titanium disilicide (TiSi2) (No. 70), C–vacancy defect pair (C_i–v_Si), cell axes in order of increasing length a, b, c / LAK + defect scattering theory (remark: not checked against measurements) / residual resistivity in the dilute limit (averaged over directions): 23.4 μΩ cm per at.%
an O vacancy holding one H in amorphous In-Ta oxide (In:Ta = 5:1) / HSE06 (relaxed in HSE06) (remark: a learned potential made the glass; not checked against measurements; in r2SCAN it would probably ionise first at some sites) / standard deviation over sites of the lowest single-hop barrier (charge +1, H moves among the metals): 0.54 eV / standard deviation over sites of the lowest single-hop barrier (charge +1, from H on metal to a hydroxyl): 0.24 eV
a-SiO2 with 4.1 F/nm², ligand transfer F* + AlH(CH3)2 → H* + AlF(CH3)2, which hands H to a top Si atom (originally bonded to 3 O and 1 F), simulation cell with a 1.45 nm² cross-section parallel to the surface / HSE06-D3(BJ)//r²SCAN+rVV10 (remark: not checked against measurements; one patch of a glass that a learned potential made; the surface is metastable, as it has a lower form) / adsorption energy before reaction (negative if bound): -0.71 eV / reaction energy (from the separated reactants to the separated products): -0.51 eV / reaction energy (from the separated reactants to the adsorbed products, before desorption): -0.76 eV / desorption energy of the gaseous product: 0.25 eV
hydroxylated anatase TiO2(001) at a terminal OH coverage of 4.7 nm⁻², O atom (in C2H3O2; bonded to C, and to Ti of the surface) of the adsorbed product of the step OH* + AcOH → OAc* + H2O, surface coverage 0.78 nm⁻² / HSE06 ΔSCF on r²SCAN+rVV10 geometries (remark: the real surface's full reconstruction is left out; the product may have lower forms) / core-level O 1s binding energy (from the vacuum level of the adsorbate-free surface, calibrated to one measured line): 537.43 eV / core-level O 1s binding-energy shift (relative to the substrate's own line): 1.67 eV
diamond cubic elemental silicon, Ge–F defect pair (Ge_Si–F_i), total spin moment of 1 μB in the 0 charge state and 0 μB in the -1 charge state, with a metastable structure in the 0 charge state / DFT-HSE06 (remark: one charge is never the lowest (negative U); the pair isn't bound at some charges) / mass-weighted displacement ΔQ between the charge states (0/-1): 1.37 amu^½ Å / largest displacement of an atom between the charge states (0/-1): 0.11 Å
iridium (Ir) (No. 225), Ca substitutional (Ca_Ir) / DFT-r2SCAN / Bader charge of Ca: 1.21 e / magnetic moment of Ca: 0 μB / relaxation volume: 5.8 Å³ / shortest Ca-Ir distance: 2.77 Å
Si(OH)3-GeH3 + H2O + H3PO4 in water, first intermediate of Si-Ge bond hydrolysis (cluster model of SiGe), 3 further explicit waters, etchant at 1 mol/L, associative path; at this point: adduct / ωB97M-V/SMD//B3LYP-D4 / Si-Ge Wiberg bond order (bond to the leaving group): 0.89 / intrinsic atomic orbital charge on the central Si: 1.52 e / intrinsic atomic orbital charge on the leaving Ge: 0.15 e
monoclinic HfO2 (P21/c), La on Hf's site next to W on Hf's site, charge -1, spin 1, about C1 symmetry, nucleus: Hf with 7 O at 2.05 to 2.26 Å, 3.4 Å from the atom with the most spin / DFT-HSE06 (remark: hardly checked against measurements for such a metal; the isotropic part lacks core polarization) / principal ¹⁷⁷Hf hyperfine value (smallest in size): 6.24 MHz / principal ¹⁷⁷Hf hyperfine value (middle in size): 6.69 MHz / principal ¹⁷⁷Hf hyperfine value (largest in size): 7.06 MHz